Computed values

PBE run on HfSiO4 in F-43m finished: heat of formation = -3.0 eV atom⁻¹; vs observed: HfSiO4 (hafnon (zircon structure), I41/amd): formation enthalpy = -2050.6 kJ/mol (298 K, drop solution calorimetry)